Task: estimate the rev-vdW-DF2 result for SiH3Cl* → SiH3* + Cl* on Si-terminated CoSi2(111) with 9.9 Cl nm⁻² preadsorbed (1.12 nm² cell) (remark: this method missed its lab check on clean surfaces' barriers; the layer has a lower arrangement that the search missed; the saddle has no imaginary mode on a rigid slab; the layer rearranges into a higher form than its reference, and a lower one may exist; may include a further rebuilding of the surface; DFT didn't follow the whole path).
Answer: Ea,app (from the gas-phase reactant) 3.31 eV

Task: estimate the HSE06 result for an As vacancy near the pseudomorphic Al0.25Ga0.75As/GaAs(001) interface (5.0 Å into the Al0.25Ga0.75As from interface 1, at a site bonded to 1 Al + 3 Ga) (remark: one site in one model; includes a wider rearrangement of the stack; this method missed its lab check).
Answer: thermodynamic charge transition level ε(+1/-1) referenced to the GaAs valence band maximum 0.67 eV, distance below the GaAs CBM of the Fermi level at which charge states +1 and -1 have equal formation energy 0.58 eV, thermodynamic charge transition level ε(+1/-1) referenced to the Al0.25Ga0.75As valence band maximum 0.80 eV and distance below the Al0.25Ga0.75As CBM of the Fermi level at which charge states +1 and -1 have equal formation energy 0.77 eV

Task: estimate the HSE06 ΔSCF on r²SCAN geometries result for La on Al's site next to Mg on Al's site in α-Al2O3 (space group R-3c) (charge -1, atom: O with 2 Al at 1.78 to 1.89 Å, 1 Mg at 2.00 Å and 1 La at 2.12 Å, 2.0 Å from the defect) (remark: such values missed their lab check).
Answer: O 1s core-level shift (CLS) referenced to the ideal bulk crystal -1.41 eV

Task: estimate the r²SCAN-D4/SMD//B3LYP-D4 result for the Si-O bond cleavage of Si(OH)3-OH by aqueous OH⁻ (4 further explicit waters, etchant at 1 mol/L, associative path) (remark: this method missed its lab check).
Answer: free energy of activation ΔG_act (25 °C, max. rise from reactants or any prior minimum) 50.8 kJ mol⁻¹ and log10 of the reaction rate per bond in 1/s from the Eyring equation at 25 °C with 1 M etchant 3.9

Q: What does RPBE on r²SCAN geometries give for Ta on Al's site in IrAl (space group Pm-3m) (remark: not checked against measurements; may not be converged with the cell's size)?
A: The heat of solution of tantalum (references: bulk Ta and bulk Al) is 1.73 eV.

Q: What does optB88-vdW//rev-vdW-DF2 give for the dissociation of Mo(acac)3* into Mo(acac)2* and acac* on Mo(110) with 24.0 preadsorbed B atoms per nm² (1.75 nm² cell, acac: acetylacetonate) (remark: the same calculation in rev-vdW-DF2 missed its lab check on clean surfaces' barriers; the search may have missed a lower arrangement of the layer; DFT didn't follow the whole path)?
A: The activation energy from the adsorbed reactant is 0.54 eV and the Ea,app (from the gas-phase reactant) is -1.77 eV.

Task: estimate the LDA result for the 8-formula-unit SrZrO3 perovskite supercell with 1 Zn substituted for Sr (stress-free, space group Pm, pseudocubic axes a ≤ b ≤ c) (remark: the same calculation in r2SCAN+rVV10 missed its lab check).
Answer: polar soft-mode frequency ωSM along a 101 1/cm, soft-mode frequency along the b axis 201 1/cm, frequency of the c-polarised soft phonon 206 1/cm, Δε_soft/ε_ion along a 0.11, proportion of the ionic dielectric response along b arising from the soft phonon 0.12 and relative weight of the soft mode in the phonon part of the permittivity (E ∥ c) 0.15

Task: estimate the r²SCAN+rVV10 on rescaled rev-vdW-DF2 geometries result for interstitial fluorine just below the aluminum-terminated (001) surface of θ-phase CuAl2 (1.4 F atoms/nm², most stable site 2.15 to 5 Å deep) (remark: the same calculation in rev-vdW-DF2 missed its lab check on pure metals; reference state: not fully relaxed).
Answer: energy with respect to surface-adsorbed F 1.34 eV

Q: What does PBEsol on r²SCAN geometries give for a magnesium atom occupying an aluminum lattice site in Al1 Rh1 (space group Pm-3m) (rich limits set by the pure elements or spontaneous vacancies, ignoring other compounds) (remark: not checked against measurements)?
A: The solution energy of Mg under Rh-rich conditions, relative to bulk Mg is -1.57 eV and the solution energy of Mg under Al-rich conditions, relative to bulk Mg is 0.36 eV.

Q: What does r²SCAN give for a gold atom occupying a zinc lattice site in wurtzite ZnO (net spin 1 μB at charge 0 and 0 μB at charge -1)?
A: The configuration-coordinate difference ΔQ between the q = 0 and q = -1 equilibrium geometries is 3.06 amu^½ Å and the largest single-atom relaxation between charge states 0 and -1 is 0.21 angstrom.

Task: estimate the binary-encounter-Bethe (BEB) theory on G0W0 levels//ωB97X-D3(BJ) result for gaseous ZrCl4(NHMe2) (name: tetrachloro(dimethylamine)zirconium) (remark: not checked against measurements).
Answer: maximum total electron-impact ionization cross section 26.5 Å² and electron energy E_max at peak ionization cross section 71 eV

Q: What does r²SCAN with HSE06 band edges give for a bismuth atom occupying a magnesium lattice site in ordered Mg0.5Zn0.5O (space group Pmc21) (an ordered alloy, with the pure elements as reservoirs) (remark: not checked against measurements)?
A: The midgap formation energy is 4.12 eV and the stable charge state q at midgap EF is 1 e.

Q: What does ωB97M-V//ωB97X-D3(BJ) give for the gas-phase dissociation Pt(CO)3(CNMe)⁻ (in loosely held pieces) → Pt(CO)3 + CNMe⁻ (as loosely held pieces) (CNMe: methyl isocyanide) (remark: not checked against measurements)?
A: The dissociation energy at 0 K is 1.79 eV.

Task: estimate the r²SCAN result for an O atom (bonded to 3 Ga; 3.28 Å from the defect) at interstitial H (charge +1; as a hydroxyl; nearest metals Ga at 2.3 Å, Zn at 2.3 Å, Ga at 2.7 Å, Ga at 3.0 Å and Ga at 3.6 Å) in amorphous Ga-Zn oxide (Ga:Zn = 5:1) (remark: such values missed their lab check; a learned potential made the glass).
Answer: nuclear quadrupole coupling constant C_Q of ¹⁷O 5.43 MHz and quadrupolar asymmetry parameter ηQ 0.21

Q: What does PBEsol on HSE06 geometries give for nitrogen in an interstitial position complexed with a zirconium atom occupying a hafnium lattice site in m-HfO2 (charge +2, spin 1/2, about C1 symmetry, nucleus: O with 3 Hf at 2.08 to 2.26 Å and 1 Zr at 2.20 Å, 2.42 Å from the atom with the most spin)?
A: The a_iso(¹⁷O) is -12.6 MHz, the ¹⁷O dipolar hyperfine coupling T (A∥ = a_iso + 2T) is -4.01 MHz, the ¹⁷O quadrupolar coupling constant CQ is -1.06 MHz and the site spin magnetisation (Voronoi-cell integration) is 0.024 electrons.

Q: What does LAK on r²SCAN geometries give for an O atom (bonded to 1 Ga and 2 Zn; 2.87 Å from the defect) at an O vacancy holding one H (charge -1; as H on metal; the missing O was bonded to 1 Ga and 3 Zn; nearest metals Zn at 1.6 Å, Zn at 2.2 Å, Zn at 2.2 Å, Ga at 2.3 Å and Zn at 3.3 Å) in amorphous GaZnO_x (Ga/Zn = 1/5) (remark: such values missed their lab check; a learned potential made the glass; it may ionize in a larger cell; metals trap two of the electrons, and in HSE06 such forms are almost never as stable as charge +1)?
A: The nuclear quadrupole coupling constant C_Q of ¹⁷O is 4.45 MHz.

Task: estimate the r²SCAN result for a bismuth atom occupying a scandium lattice site in ordered Sc0.125Al0.875N (space group Cm) (an ordered alloy) (remark: this charge state isn't settled).
Answer: Bader charge on Bi for defect charge state q = -2 0.36 e

Task: estimate the HSE06-D3(BJ)//r²SCAN+rVV10 with a ωB97M-V cluster correction result for the reaction N-Ti(NH2)(NMe2)2* + NH3 → N-Ti(NH2)2(NMe2)* + HNMe2 (co-reactant's ligand exchange; following N-H* + Ti(NMe2)4 → N-Ti(NMe2)3* + HNMe2 and then N-Ti(NMe2)3* + NH3 → N-Ti(NH2)(NMe2)2* + HNMe2; the grafted Ti is bonded to one NH of the surface) on β-Si3N4(0001) with respective NH2 and NH surface densities of 6.0 and 6.0 nm⁻² (1.50 nm² cell) (remark: r2SCAN+rVV10 missed its lab check on barriers).
Answer: energy barrier relative to the adsorbed reactants 1.08 eV, energy of the transition state with respect to the infinitely separated reactants 0.75 eV, reverse barrier from the adsorbed products 0.45 eV and overall barrier Eb (biggest climb from any state to a downstream state, up to and including desorption) 1.08 eV

Task: estimate the r²SCAN result for Si in the fcc-Cu Σ9(111)/(-1-15)[1-10] asymmetric tilt GB (one solute atom per 1.00 nm²) (remark: this method missed its lab check).
Answer: E_seg,min (from a bulk Cu substitutional site, negative if bound) -0.22 eV

Task: estimate the harmonic transition-state theory on RPBE//rev-vdW-DF2 result for the reaction Ru(C2H5)Cp(CO)* → Ru(C2H5)(Cp)* + CO* on Ru(10-15) (remark: an adsorbate's ring lies on the surface, and has nearly left its metal).
Answer: log10 of the rate constant of the forward reaction in s⁻¹ at 200 °C 12.0, log10 of the rate constant of the forward reaction in s⁻¹ at 300 °C 12.0, log10 of the rate constant of the forward reaction in s⁻¹ at 400 °C 12.1 and log10 of the reverse rate constant in s⁻¹ at 300 °C, per site at unit coverages 13.1

Task: estimate the RPBE on rescaled r²SCAN geometries result for a freestanding (100) thin film (t = 0.67 nm) of C1 Ta1 (space group Fm-3m) (3 atomic layers, 300 K, current along [011]) (remark: not checked against measurements).
Answer: ballistic-limit G/W 8.56 G₀/nm, specific ballistic conductance Gb/A 0.984 ×10¹⁵ S/m², Sharvin conductance per unit area relative to the bulk value 0.929 and electrical conductivity normalized to the bulk value for the same constant relaxation time 0.770

Task: estimate the optB88-vdW on rev-vdW-DF2 geometries result for an ordered monolayer of the phosphonic acid C12H11O3P (R-PO(OH)2 → RPO3H* + H*, R = biphenyl-4-yl, H* on a surface anion) on bare (10-10)-oriented GaN surface (remark: this kind of calculation missed its lab check; at one density or more, protons moved, so the layer isn't quite the equation's product).
Answer: SAM packing density with the lowest energy per adsorbate (2.43 vs 3.04 vs 4.06) 3.04 molecules/nm²

Task: estimate the r²SCAN ΔSCF on r²SCAN+rVV10 geometries result for a Cl atom (in ClMoO2; bonded to Mo, and to Y of the surface) of reacted MoO2Cl2 (split into ClMoO2 (on O and Y) and Cl (on Y)) on hydroxylated cubic bixbyite Y2O3(111) (3.1 bridging OH/nm²) (coverage 0.52 per nm²) (remark: not checked against measurements; other products may be lower).
Answer: EB(Cl 2p3/2) − EB(Cl 2p3/2, Cl bonded to Mo in MoO2Cl2 gas) -3.92 eV, initial-state term of ΔEB(Cl 2p3/2) relative to Cl attached to Mo in MoO2Cl2 gas -2.79 eV and final-state effect on the Cl 2p3/2 core-electron binding energy shift from Cl bonded to Mo in gaseous MoO2Cl2 -1.13 eV

Q: What does ωB97M-V/C-PCM//B3LYP-D4 give for Si-Si bond scission by HF2⁻(aq) in Si(OSiH3)(SiH3)2-SiH3 (a molecular model of Si under native oxide) (3 further explicit waters, etchant at 1 mol/L, an alternative to the lowest path found, associative path) (remark: this method missed its lab check)?
A: The free energy of activation ΔG_act (25 °C, max. rise from reactants or any prior minimum) is 85.8 kJ mol⁻¹.